Calculated properties

cyclo[C(CH)CCCHCH(O)]* + * → cyclo[C(CH)CCCCH(O)]* + H* over Ir(100) by rev-vdW-DF2 (remark: not checked against measurements) -> surface reaction energy ΔE, each adsorbate in its own cell 0.39 eV